Relaxed structures from a DFT study of Rh on Ge's site in Ge4Se3S (P-1)

They can include metastable forms and reference structures, such as a clean host or a free molecule. Learned potentials proposed many of the starting structures, and made any amorphous part.

A periodic cell (Ge31RhS8Se24, charge +1), relaxed in r2SCAN+rVV10 with forces of up to 0.11 eV/Å left:
64
Lattice="-11.7588 0.0165 -0.0215 3.5389 -2.9523 -10.8487 -3.7098 -11.5476 0.0072" pbc="T T T"
Rh -0.263 -13.214 -10.423
Ge -5.745 -13.463 -9.494
Se -0.145 -10.894 -9.456
Ge -9.361 -10.547 -9.519
Ge -6.911 -7.756 -9.511
Ge -1.072 -7.7 -9.507
Ge 1.353 -4.788 -9.5
Se -2.502 -13.776 -9.444
Ge -3.423 -10.594 -9.389
Ge -4.407 -4.89 -9.397
Se -8.218 -13.88 -9.279
Se -6.943 -5.241 -9.299
Se -5.934 -10.944 -9.18
Se -3.569 -8.062 -9.185
Se -9.438 -8.034 -9.242
Se -1.143 -5.167 -9.203
Se -7.65 -2.17 -7.95
S -8.93 -10.924 -7.158
S -9.946 -5.102 -7.168
Ge -9.013 -13.344 -6.955
S -2.92 -10.98 -7.039
Se -0.617 -8.107 -7.023
Se -6.535 -8.023 -6.997
S -4.02 -5.171 -7.021
Ge -7.579 -4.545 -6.972
Se -1.566 -2.28 -7.008
Ge -2.71 -13.394 -6.872
Ge -12.273 -10.672 -6.907
Ge -9.871 -7.544 -6.767
Ge -6.527 -10.576 -6.722
Ge -3.999 -7.594 -6.688
Ge -1.606 -4.81 -6.703
Ge -5.441 -3.963 -4.154
Ge -8.995 -1.156 -4.155
Ge -10.358 -9.697 -4.06
Ge -7.972 -6.917 -4.108
Ge -3.09 -1.138 -4.105
Ge -4.337 -9.738 -4.034
Ge -2.062 -6.914 -4.037
Ge 0.384 -3.847 -4.034
Se -10.197 -12.242 -3.839
Se -5.427 -6.52 -3.783
Se -11.319 -6.39 -3.779
S -8.968 -3.552 -3.786
S -3.037 -3.554 -3.76
S -7.968 -9.324 -3.714
Se -4.284 -12.218 -3.589
S -2.042 -9.327 -3.49
Se -5.971 -3.591 -1.651
Se -4.982 -9.278 -1.562
Se -8.406 -6.46 -1.616
Se -2.498 -6.362 -1.591
Se -9.327 -0.735 -1.622
Se -3.584 -0.684 -1.635
Se -10.935 -9.309 -1.518
Se -11.871 -3.405 -1.506
Ge -8.481 -3.933 -1.4
Ge -2.65 -3.816 -1.366
Ge -7.541 -9.714 -1.32
Ge -10.925 -6.761 -1.271
Ge -6.07 -1.081 -1.328
Ge -13.391 -9.863 -1.178
Ge -5.004 -6.687 -1.246
Ge 0.006 -0.913 -1.11

A periodic cell (Ge31RhS8Se24, charge -1), relaxed in r2SCAN+rVV10:
64
Lattice="-11.7588 0.0165 -0.0215 3.5389 -2.9523 -10.8487 -3.7098 -11.5476 0.0072" pbc="T T T"
Rh -10.394 -12.841 -9.715
Ge -5.745 -13.486 -9.508
Ge -7.017 -7.662 -9.536
Ge -1.072 -7.697 -9.515
Ge 1.293 -4.668 -9.512
Se -0.129 -10.881 -9.424
Ge -9.289 -10.677 -9.397
Ge -3.408 -10.652 -9.426
Ge -4.489 -4.911 -9.392
Se -2.552 -13.746 -9.321
Se -7.023 -5.143 -9.275
Se -5.945 -10.975 -9.192
Se -3.569 -8.099 -9.247
Se -9.488 -7.943 -9.234
Se -1.215 -5.171 -9.237
Se -8.318 -13.96 -9.029
Se -7.543 -2.028 -7.469
S -2.943 -10.975 -7.077
S -9.976 -5.007 -7.148
S -8.839 -10.86 -6.97
Se -6.515 -8.006 -7.034
Se -0.639 -8.039 -7.035
S -4.064 -5.266 -7.03
Se -1.729 -2.292 -7.006
Ge -12.285 -10.635 -6.945
Ge -7.585 -4.563 -6.88
Ge 0.846 -1.879 -6.884
Ge -9.89 -7.447 -6.801
Ge -1.673 -4.836 -6.752
Ge -6.465 -10.536 -6.706
Ge -3.975 -7.678 -6.745
Ge -8.918 -13.249 -6.486
Ge -12.793 -12.655 -4.176
Ge -7.969 -6.909 -4.153
Ge -5.446 -3.985 -4.155
Ge -3.116 -1.196 -4.156
Ge -4.374 -9.766 -4.097
Ge -10.334 -9.698 -4.121
Ge -2.064 -6.985 -4.069
Ge 0.385 -3.969 -4.148
Se -10.253 -12.254 -3.876
Se -4.303 -12.317 -3.818
S -7.955 -9.313 -3.769
Se -11.307 -6.506 -3.833
Se -5.435 -6.516 -3.837
S -3.073 -3.597 -3.769
S -8.99 -3.525 -3.849
S -2.033 -9.359 -3.528
Se -8.397 -6.43 -1.65
Se -11.868 -3.578 -1.653
Se -6.007 -3.583 -1.672
Se -9.435 -0.737 -1.655
Se -3.586 -0.698 -1.658
Se -10.816 -9.353 -1.573
Se -4.955 -9.387 -1.649
Se -2.488 -6.481 -1.603
Ge -8.53 -3.906 -1.458
Ge -7.453 -9.709 -1.384
Ge -2.624 -3.947 -1.36
Ge -6.074 -1.072 -1.358
Ge -4.998 -6.867 -1.298
Ge -10.902 -6.793 -1.307
Ge -0.211 -1.067 -1.297
Ge -13.244 -9.845 -1.207

A periodic cell (Ge31RhS8Se24, charge -1, atomic moments summing to 1.6 μB), relaxed in r2SCAN+rVV10:
64
Lattice="-11.7588 0.0165 -0.0215 3.5389 -2.9523 -10.8487 -3.7098 -11.5476 0.0072" pbc="T T T"
Rh -0.237 -13.215 -10.506
Ge -5.708 -13.515 -9.458
Ge -9.383 -10.527 -9.498
Ge -6.906 -7.735 -9.514
Ge -1.044 -7.717 -9.483
Ge 1.315 -4.72 -9.478
Se -2.539 -13.777 -9.35
Se -0.113 -10.835 -9.364
Ge -3.388 -10.624 -9.383
Ge -4.428 -4.867 -9.399
Se -6.96 -5.23 -9.252
Se -8.219 -13.879 -9.243
Se -5.9 -10.975 -9.19
Se -3.544 -8.088 -9.193
Se -9.418 -7.998 -9.224
Se -1.178 -5.166 -9.192
Se -7.622 -2.19 -7.814
S -8.901 -10.935 -7.136
S -9.956 -5.077 -7.137
S -2.908 -10.988 -7.038
Se -6.504 -8.044 -7.007
Se -0.613 -8.037 -6.982
S -4.045 -5.201 -7.024
Se -1.642 -2.272 -6.959
Ge -8.983 -13.361 -6.876
Ge -12.255 -10.624 -6.882
Ge -7.583 -4.538 -6.883
Ge 0.948 -1.868 -6.844
Ge -6.513 -10.596 -6.734
Ge -3.98 -7.617 -6.692
Ge -9.867 -7.493 -6.744
Ge -1.641 -4.811 -6.695
Ge -9.042 -1.133 -4.155
Ge -4.322 -9.777 -4.064
Ge -10.342 -9.684 -4.061
Ge -2.047 -7.002 -4.061
Ge -7.946 -6.902 -4.138
Ge -5.427 -3.934 -4.136
Ge -3.058 -1.139 -4.112
Ge 0.378 -3.912 -4.029
Se -10.223 -12.244 -3.881
S -7.922 -9.311 -3.768
Se -11.298 -6.469 -3.816
Se -5.414 -6.487 -3.812
S -3.034 -3.554 -3.753
S -8.969 -3.549 -3.824
Se -4.281 -12.242 -3.566
S -2.023 -9.379 -3.511
Se -4.998 -9.277 -1.603
Se -8.371 -6.445 -1.635
Se -2.482 -6.422 -1.602
Se -5.997 -3.558 -1.649
Se -9.323 -0.768 -1.615
Se -3.603 -0.651 -1.639
Se -10.836 -9.351 -1.547
Se -11.842 -3.52 -1.543
Ge -7.55 -9.679 -1.382
Ge -8.51 -3.913 -1.445
Ge -2.593 -3.88 -1.36
Ge -6.099 -1.031 -1.374
Ge -10.884 -6.817 -1.306
Ge -4.988 -6.722 -1.288
Ge -13.409 -9.888 -1.092
Ge -0.003 -0.899 -0.983

A periodic cell (Ge31RhS8Se24, atomic moments summing to 0.8 μB), relaxed in r2SCAN+rVV10 with forces of up to 0.12 eV/Å left:
64
Lattice="-11.7588 0.0165 -0.0215 3.5389 -2.9523 -10.8487 -3.7098 -11.5476 0.0072" pbc="T T T"
Rh -0.281 -13.208 -10.375
Ge -5.724 -13.497 -9.478
Ge -9.374 -10.536 -9.528
Ge -6.909 -7.761 -9.521
Ge -1.057 -7.71 -9.5
Ge 1.314 -4.761 -9.499
Se -2.588 -13.804 -9.38
Se -0.127 -10.837 -9.403
Ge -3.401 -10.618 -9.39
Ge -4.414 -4.893 -9.413
Se -8.226 -13.892 -9.281
Se -6.951 -5.243 -9.291
Se -5.913 -10.966 -9.195
Se -3.551 -8.085 -9.188
Se -9.428 -8.03 -9.231
Se -1.166 -5.175 -9.197
Se -7.691 -2.158 -7.937
S -8.907 -10.927 -7.162
S -9.964 -5.101 -7.159
Ge -9.034 -13.342 -6.967
S -2.913 -10.988 -7.043
Se -0.615 -8.077 -7.005
Se -6.519 -8.038 -7.006
S -4.038 -5.191 -7.03
Ge -7.604 -4.53 -6.969
Se -1.64 -2.276 -6.975
Ge -12.264 -10.653 -6.888
Ge 0.94 -1.865 -6.856
Ge -6.507 -10.595 -6.74
Ge -3.99 -7.614 -6.695
Ge -9.87 -7.528 -6.748
Ge -1.634 -4.814 -6.7
Ge -10.319 -9.689 -4.051
Ge -7.939 -6.908 -4.11
Ge -5.421 -3.958 -4.126
Ge -9.035 -1.128 -4.135
Ge -3.057 -1.137 -4.099
Ge -4.301 -9.768 -4.007
Ge -2.046 -6.972 -4.046
Ge 0.374 -3.878 -4.027
Se -10.21 -12.245 -3.876
Se -5.403 -6.518 -3.778
Se -11.296 -6.432 -3.803
S -8.977 -3.544 -3.807
S -7.905 -9.313 -3.733
S -3.026 -3.552 -3.737
Se -4.271 -12.233 -3.547
S -2.009 -9.359 -3.484
Se -8.378 -6.443 -1.626
Se -2.474 -6.392 -1.593
Se -5.984 -3.558 -1.647
Se -9.304 -0.752 -1.603
Se -3.595 -0.67 -1.641
Se -10.834 -9.335 -1.541
Se -4.96 -9.292 -1.531
Se -11.836 -3.475 -1.513
Ge -8.495 -3.914 -1.43
Ge -6.093 -1.038 -1.368
Ge -7.535 -9.7 -1.343
Ge -10.889 -6.802 -1.298
Ge -2.601 -3.852 -1.343
Ge -4.976 -6.707 -1.244
Ge -13.354 -9.861 -1.085
Ge 0.024 -0.925 -1

A periodic cell (Ge31RhS8Se24, charge -3), relaxed in r2SCAN+rVV10 with forces of up to 0.22 eV/Å left:
64
Lattice="-11.7588 0.0165 -0.0215 3.5389 -2.9523 -10.8487 -3.7098 -11.5476 0.0072" pbc="T T T"
Ge -6.926 -7.621 -9.552
Ge -9.348 -10.533 -9.491
Ge -0.989 -7.765 -9.495
Ge 1.359 -4.743 -9.466
Ge -5.765 -13.551 -9.437
Ge -3.36 -10.68 -9.41
Ge -4.517 -4.801 -9.406
Se -2.497 -13.816 -9.298
Se -0.055 -10.89 -9.313
Se -5.885 -11.004 -9.194
Se -3.498 -8.131 -9.214
Se -9.415 -7.977 -9.22
Se -1.154 -5.211 -9.208
Se -8.296 -13.844 -9.138
Se -7.02 -5.139 -9.131
Se -7.611 -2.196 -7.224
S -2.857 -11.028 -7.06
S -8.855 -10.914 -7.102
S -9.956 -5.082 -7.074
Se -6.492 -8.038 -7.045
Se -0.616 -8.032 -6.981
S -4.025 -5.207 -7.044
Ge -12.203 -10.65 -6.857
Se -1.666 -2.293 -6.945
Ge 0.944 -1.922 -6.817
Ge -8.911 -13.332 -6.665
Ge -6.47 -10.577 -6.735
Ge -3.974 -7.619 -6.737
Ge -9.878 -7.492 -6.719
Ge -1.624 -4.836 -6.722
Ge -7.583 -4.605 -6.634
Ge -4.252 -9.837 -4.293
Ge -7.951 -6.849 -4.159
Ge -6.795 -12.639 -4.087
Ge -10.333 -9.665 -4.081
Ge -2.01 -7.067 -4.134
Ge -5.461 -3.843 -4.107
Ge -9.063 -1.113 -4.103
Ge 0.375 -4.016 -4.036
Se -10.227 -12.244 -3.876
S -7.895 -9.27 -3.884
Se -11.247 -6.596 -3.866
Se -5.411 -6.39 -3.897
S -8.981 -3.561 -3.819
S -3.076 -3.508 -3.751
Se -4.304 -12.253 -3.618
S -2.015 -9.414 -3.591
Se -5.092 -9.202 -1.899
Se -2.499 -6.457 -1.681
Se -8.348 -6.395 -1.653
Se -10.623 -9.408 -1.613
Se -11.802 -3.691 -1.627
Se -6.023 -3.506 -1.632
Se -9.392 -0.746 -1.591
Se -3.669 -0.571 -1.65
Ge -7.671 -9.58 -1.492
Ge -5.002 -6.728 -1.413
Ge -2.508 -3.93 -1.385
Ge -8.553 -3.845 -1.446
Ge -6.175 -0.957 -1.371
Ge -10.834 -6.908 -1.341
Ge -13.622 -9.784 -1.037
Ge -0.175 -0.72 -0.964
Rh -3.985 -10.097 -0.043

A periodic cell (Ge31RhS8Se24, charge -2, atomic moments summing to 0.8 μB), relaxed in r2SCAN+rVV10 with forces of up to 0.15 eV/Å left:
64
Lattice="-11.7588 0.0165 -0.0215 3.5389 -2.9523 -10.8487 -3.7098 -11.5476 0.0072" pbc="T T T"
Ge -5.821 -13.488 -9.475
Ge -0.991 -7.738 -9.509
Ge -6.926 -7.577 -9.522
Ge 1.417 -4.754 -9.487
Se -2.383 -13.79 -9.418
Ge -3.388 -10.639 -9.406
Ge -9.356 -10.51 -9.439
Ge -4.506 -4.769 -9.396
Se -0.047 -10.88 -9.289
Se -5.917 -10.957 -9.186
Se -3.509 -8.097 -9.21
Se -9.414 -7.944 -9.216
Se -1.111 -5.182 -9.233
Se -8.336 -13.808 -9.135
Se -7.01 -5.081 -9.13
S -2.869 -11.001 -7.07
S -8.869 -10.878 -7.064
S -9.943 -5.058 -7.077
Se -6.506 -7.999 -7.02
Se -0.623 -8.007 -6.993
S -3.994 -5.181 -7.043
Se -1.605 -2.278 -6.998
Se -7.615 -2.166 -7.041
Ge -12.223 -10.597 -6.854
Ge 0.991 -1.896 -6.922
Ge -6.483 -10.539 -6.727
Ge -3.978 -7.592 -6.735
Ge -9.879 -7.473 -6.731
Ge -1.582 -4.813 -6.749
Ge -8.875 -13.305 -6.646
Ge -7.571 -4.622 -6.616
Ge -4.359 -9.867 -4.271
Ge -8.93 -1.256 -4.324
Ge -2.07 -7.028 -4.133
Ge -8.041 -6.864 -4.087
Ge -11.34 -3.999 -4.096
Ge -5.445 -3.884 -4.103
Ge -3.061 -1.137 -4.119
Ge -10.449 -9.685 -4.028
Se -11.299 -6.591 -3.873
Se -10.179 -12.243 -3.837
S -8.044 -9.283 -3.762
Se -5.475 -6.43 -3.849
S -8.913 -3.653 -3.827
S -3.045 -3.556 -3.764
S -2.067 -9.431 -3.695
Se -4.298 -12.264 -3.61
Se -5.085 -9.227 -1.809
Se -2.531 -6.493 -1.667
Se -11.759 -3.717 -1.656
Se -9.372 -0.82 -1.709
Se -3.617 -0.637 -1.653
Se -8.447 -6.434 -1.59
Se -5.99 -3.534 -1.624
Se -10.969 -9.325 -1.53
Ge -7.574 -9.674 -1.406
Ge -5.047 -6.727 -1.368
Ge -8.53 -3.884 -1.431
Ge -2.476 -3.949 -1.401
Ge -13.485 -9.963 -1.35
Ge -11 -6.725 -1.324
Ge -6.126 -1.005 -1.331
Ge -0.107 -0.759 -0.932
Rh -3.758 -10.095 -0.006

A periodic cell (Ge31RhS8Se24, charge +1), relaxed in r2SCAN+rVV10 with forces of up to 0.17 eV/Å left:
64
Lattice="-11.7588 0.0165 -0.0215 3.5389 -2.9523 -10.8487 -3.7098 -11.5476 0.0072" pbc="T T T"
Ge -6.975 -7.68 -9.574
Ge -5.77 -13.465 -9.499
Ge -4.468 -4.803 -9.462
Ge -1.022 -7.799 -9.402
Ge 1.424 -4.79 -9.389
Se -8.306 -13.798 -9.299
Ge -11.747 -13.16 -9.285
Ge -3.259 -10.583 -9.258
Se -6.999 -5.14 -9.262
Se -5.816 -10.948 -9.199
Ge -9.522 -10.585 -9.215
Se -3.546 -8.051 -9.231
Se -9.494 -8.028 -9.202
Se -1.076 -5.239 -9.156
Se -2.459 -13.762 -9.138
Se -0.118 -10.838 -8.266
Se -6.519 -8.012 -7.08
S -9.908 -5.151 -7.058
S -4.064 -5.127 -7.09
S -8.734 -10.969 -6.996
Se -7.501 -2.328 -6.966
Se -1.687 -2.228 -7.003
S -2.979 -10.837 -6.792
Se -0.707 -7.968 -6.821
Ge -4.016 -7.555 -6.768
Ge -7.495 -4.852 -6.753
Ge -4.964 -1.867 -6.792
Ge -2.898 -13.294 -6.65
Ge -6.38 -10.536 -6.729
Ge -9.906 -7.545 -6.713
Ge -1.686 -4.765 -6.687
Rh -12.598 -10.26 -5.873
Ge -12.537 -12.548 -4.362
Ge -4.437 -9.818 -4.367
Ge -10.385 -9.93 -4.347
Ge -8.02 -6.905 -4.257
Ge -2.042 -6.835 -4.275
Ge -5.468 -3.99 -4.178
Ge 0.412 -3.869 -4.211
Ge -3.115 -1.204 -4.199
S -8.037 -9.341 -3.971
S -2.004 -9.341 -3.958
S -8.96 -3.405 -3.957
Se -4.314 -12.323 -3.865
Se -5.477 -6.526 -3.907
Se -11.295 -6.41 -3.89
Se -10.106 -12.343 -3.844
S -3.072 -3.607 -3.822
Se -10.866 -9.333 -1.924
Se -9.43 -0.615 -1.904
Se -4.978 -9.379 -1.832
Se -2.53 -6.518 -1.717
Se -8.422 -6.381 -1.747
Se -11.857 -3.555 -1.717
Se -5.978 -3.61 -1.678
Se -3.534 -0.687 -1.687
Ge -13.326 -9.676 -1.564
Ge -7.492 -9.699 -1.563
Ge -2.627 -3.977 -1.459
Ge -8.526 -3.829 -1.542
Ge -5.045 -6.873 -1.433
Ge -10.901 -6.813 -1.421
Ge -0.158 -1.031 -1.38
Ge -6.013 -1.096 -1.302

A periodic cell (Ge31RhS8Se24, charge -1), relaxed in r2SCAN+rVV10:
64
Lattice="-11.7588 0.0165 -0.0215 3.5389 -2.9523 -10.8487 -3.7098 -11.5476 0.0072" pbc="T T T"
Ge -5.911 -13.504 -9.588
Ge -6.976 -7.752 -9.557
Ge -4.513 -4.88 -9.473
Ge -3.439 -10.671 -9.36
Ge -1.01 -7.864 -9.356
Ge 1.39 -4.812 -9.394
Se -8.411 -13.888 -9.303
Ge -11.825 -13.184 -9.291
Se -6.029 -10.982 -9.344
Se -3.543 -8.106 -9.258
Se -7.032 -5.21 -9.255
Se -2.528 -13.811 -9.151
Ge -9.602 -10.643 -9.202
Se -1.102 -5.276 -9.191
Se -9.473 -8.089 -9.142
Se -0.218 -10.875 -8.242
Se -6.47 -8.107 -7.072
S -9.932 -5.151 -7.059
S -4.064 -5.2 -7.112
Se -1.815 -2.291 -7.077
S -8.769 -11.033 -7.011
S -3.322 -10.898 -6.994
Se -7.578 -2.365 -6.969
Ge -6.291 -10.661 -6.815
Se -0.689 -7.974 -6.794
Ge -3.969 -7.634 -6.789
Ge -5.036 -1.897 -6.78
Ge -3.067 -13.228 -6.687
Ge -7.529 -4.875 -6.742
Ge -1.699 -4.809 -6.725
Ge -9.896 -7.544 -6.634
Rh -0.919 -10.306 -5.787
Ge -10.499 -9.885 -4.766
Ge -12.523 -12.442 -4.361
Ge -1.974 -6.826 -4.253
Ge -7.789 -7.079 -4.211
Ge 0.385 -3.819 -4.184
Ge -4.55 -9.645 -4.124
Ge -5.448 -3.935 -4.143
Ge -3.155 -1.114 -4.122
S -8.998 -3.345 -3.976
Se -10.096 -12.328 -3.908
S -1.997 -9.303 -3.944
Se -11.231 -6.343 -3.906
Se -4.363 -12.194 -3.832
S -7.546 -9.387 -3.824
Se -5.312 -6.459 -3.842
S -3.076 -3.537 -3.789
Se -10.714 -9.32 -2.02
Se -9.42 -0.574 -1.899
Se -8.347 -6.371 -1.755
Se -2.41 -6.433 -1.679
Se -5.991 -3.553 -1.663
Se -11.844 -3.49 -1.673
Ge -13.152 -9.616 -1.572
Se -4.74 -9.327 -1.586
Ge -8.524 -3.832 -1.579
Se -3.546 -0.644 -1.629
Ge -7.325 -9.607 -1.499
Ge -10.823 -6.86 -1.436
Ge -4.903 -6.798 -1.352
Ge -2.595 -3.901 -1.431
Ge -6.058 -0.996 -1.379
Ge -0.145 -0.968 -1.375

A periodic cell (Ge31RhS8Se24, charge -1, atomic moments summing to 1.6 μB), relaxed in r2SCAN+rVV10:
64
Lattice="-11.7588 0.0165 -0.0215 3.5389 -2.9523 -10.8487 -3.7098 -11.5476 0.0072" pbc="T T T"
Ge -6.972 -7.714 -9.568
Ge -5.82 -13.466 -9.539
Ge -4.48 -4.845 -9.479
Ge -1.006 -7.729 -9.397
Ge 1.416 -4.752 -9.404
Se -8.339 -13.848 -9.296
Ge -11.773 -13.154 -9.33
Se -5.908 -10.944 -9.276
Ge -3.328 -10.618 -9.297
Se -7.004 -5.172 -9.261
Ge -9.532 -10.604 -9.237
Se -3.532 -8.065 -9.24
Se -9.473 -8.05 -9.165
Se -1.097 -5.149 -9.23
Se -2.476 -13.762 -9.121
Se -0.129 -10.848 -8.292
Se -6.488 -8.056 -7.08
S -4.036 -5.163 -7.109
S -9.896 -5.119 -7.066
S -8.729 -10.99 -7.015
Se -7.524 -2.337 -6.992
Se -1.76 -2.249 -7.037
S -3.14 -10.853 -6.893
Se -0.69 -7.855 -6.876
Ge -6.334 -10.594 -6.768
Ge -3.98 -7.588 -6.777
Ge -4.985 -1.867 -6.782
Ge -9.947 -7.513 -6.676
Ge -7.496 -4.851 -6.738
Ge -1.649 -4.803 -6.734
Ge -2.999 -13.224 -6.638
Rh -0.906 -10.26 -5.817
Ge -12.578 -12.48 -4.545
Ge -10.501 -9.944 -4.537
Ge -4.512 -9.707 -4.178
Ge -7.913 -7.014 -4.192
Ge -2.038 -6.839 -4.202
Ge -5.461 -3.965 -4.152
Ge -11.28 -3.906 -4.209
Ge -3.161 -1.148 -4.135
Se -10.127 -12.348 -3.908
S -7.793 -9.37 -3.896
S -2.035 -9.313 -3.941
Se -5.39 -6.493 -3.859
Se -11.289 -6.446 -3.864
S -8.934 -3.581 -3.929
Se -4.368 -12.238 -3.837
S -3.076 -3.568 -3.799
Se -10.802 -9.39 -1.974
Se -9.439 -0.633 -1.954
Se -8.372 -6.467 -1.687
Se -2.471 -6.457 -1.658
Se -5.995 -3.586 -1.674
Se -11.844 -3.55 -1.693
Se -3.579 -0.654 -1.65
Ge -13.263 -9.705 -1.564
Ge -7.442 -9.631 -1.551
Se -4.866 -9.348 -1.643
Ge -8.545 -3.903 -1.581
Ge -10.854 -6.909 -1.394
Ge -4.98 -6.819 -1.368
Ge -2.604 -3.909 -1.439
Ge -6.085 -1.045 -1.368
Ge -0.127 -1.029 -1.376

A periodic cell (Ge31RhS8Se24, charge -3), relaxed in r2SCAN+rVV10 with forces of up to 0.14 eV/Å left:
64
Lattice="-11.7588 0.0165 -0.0215 3.5389 -2.9523 -10.8487 -3.7098 -11.5476 0.0072" pbc="T T T"
Ge -5.905 -13.483 -9.598
Ge -6.983 -7.749 -9.548
Ge -4.508 -4.877 -9.49
Ge -3.424 -10.617 -9.375
Ge -1.005 -7.687 -9.442
Ge 1.396 -4.711 -9.422
Se -8.401 -13.892 -9.298
Ge -11.804 -13.116 -9.323
Se -6.017 -10.949 -9.343
Se -3.538 -8.05 -9.266
Se -7.025 -5.205 -9.252
Se -1.126 -5.095 -9.287
Se -2.503 -13.734 -9.155
Ge -9.598 -10.618 -9.201
Se -9.471 -8.067 -9.124
Se -0.202 -10.826 -8.227
Se -6.46 -8.105 -7.069
S -4.016 -5.205 -7.123
S -9.917 -5.049 -7.076
Se -1.842 -2.246 -7.091
S -8.742 -11.034 -7.022
S -3.322 -10.827 -7.008
Se -0.718 -7.745 -6.95
Se -7.561 -2.34 -6.99
Ge -6.258 -10.661 -6.815
Ge -3.954 -7.628 -6.785
Ge -1.63 -4.836 -6.774
Ge -5.011 -1.878 -6.763
Ge -3.101 -13.175 -6.665
Ge -7.525 -4.842 -6.73
Ge -9.993 -7.456 -6.626
Rh -0.94 -10.221 -5.741
Ge -12.692 -12.365 -4.739
Ge -10.584 -9.893 -4.739
Ge -2.027 -6.861 -4.157
Ge -11.167 -3.962 -4.202
Ge -6.933 -12.646 -4.102
Ge -4.585 -9.64 -4.087
Ge -7.861 -7.109 -4.113
Ge -5.496 -3.921 -4.132
Se -10.17 -12.346 -3.975
S -2.035 -9.29 -3.903
Se -11.289 -6.494 -3.864
S -8.853 -3.861 -3.877
Se -4.416 -12.181 -3.839
S -7.532 -9.425 -3.805
Se -5.365 -6.463 -3.843
S -3.1 -3.536 -3.811
Se -9.454 -0.631 -1.958
Se -10.758 -9.429 -1.95
Se -5.997 -3.592 -1.66
Se -11.82 -3.53 -1.702
Se -8.321 -6.616 -1.6
Se -2.443 -6.412 -1.629
Ge -8.533 -4.037 -1.585
Se -3.603 -0.683 -1.628
Ge -13.214 -9.719 -1.517
Ge -7.361 -9.65 -1.488
Se -4.767 -9.315 -1.54
Ge -2.578 -3.861 -1.466
Ge -6.155 -1.01 -1.478
Ge -10.825 -6.99 -1.369
Ge -4.948 -6.782 -1.351
Ge -0.108 -1.007 -1.387

A periodic cell (Ge31RhS8Se24, charge -2, atomic moments summing to 0.8 μB), relaxed in r2SCAN+rVV10 with forces of up to 0.10 eV/Å left:
64
Lattice="-11.7588 0.0165 -0.0215 3.5389 -2.9523 -10.8487 -3.7098 -11.5476 0.0072" pbc="T T T"
Ge -5.904 -13.494 -9.583
Ge -6.979 -7.739 -9.558
Ge -4.51 -4.872 -9.474
Ge -3.429 -10.637 -9.363
Ge -1.004 -7.768 -9.4
Ge 1.396 -4.751 -9.415
Se -8.404 -13.882 -9.292
Ge -11.82 -13.148 -9.304
Se -6.02 -10.968 -9.339
Se -3.537 -8.073 -9.254
Ge -9.597 -10.62 -9.213
Se -7.026 -5.199 -9.244
Se -1.11 -5.177 -9.242
Se -2.52 -13.765 -9.14
Se -9.472 -8.07 -9.143
Se -0.21 -10.842 -8.256
Se -6.466 -8.095 -7.076
S -4.036 -5.199 -7.113
S -9.932 -5.098 -7.07
Se -1.817 -2.268 -7.072
S -8.762 -11.019 -7.022
S -3.316 -10.858 -6.992
Se -7.574 -2.337 -6.968
Se -0.694 -7.835 -6.879
Ge -6.284 -10.645 -6.816
Ge -3.962 -7.623 -6.78
Ge -5.025 -1.871 -6.763
Ge -3.079 -13.192 -6.656
Ge -7.541 -4.848 -6.716
Ge -1.655 -4.818 -6.744
Ge -9.942 -7.496 -6.638
Rh -0.942 -10.241 -5.792
Ge -10.558 -9.873 -4.768
Ge -12.565 -12.379 -4.616
Ge -2.016 -6.847 -4.186
Ge -11.249 -3.925 -4.214
Ge -6.919 -12.656 -4.104
Ge -4.607 -9.651 -4.099
Ge -7.841 -7.094 -4.147
Ge -5.489 -3.93 -4.129
Se -10.126 -12.332 -3.953
S -2.035 -9.295 -3.935
Se -11.274 -6.454 -3.873
S -8.922 -3.66 -3.925
Se -4.413 -12.194 -3.841
S -7.543 -9.409 -3.816
Se -5.352 -6.464 -3.838
S -3.103 -3.537 -3.8
Se -10.744 -9.397 -1.989
Se -9.44 -0.636 -2
Se -8.34 -6.527 -1.657
Se -6.011 -3.574 -1.66
Se -11.841 -3.522 -1.702
Ge -13.192 -9.708 -1.574
Se -4.774 -9.323 -1.557
Se -2.437 -6.432 -1.646
Ge -8.553 -3.959 -1.601
Se -3.599 -0.672 -1.625
Ge -7.362 -9.64 -1.492
Ge -2.593 -3.883 -1.452
Ge -10.832 -6.952 -1.39
Ge -6.137 -1.006 -1.43
Ge -0.115 -1.006 -1.396
Ge -4.94 -6.791 -1.347
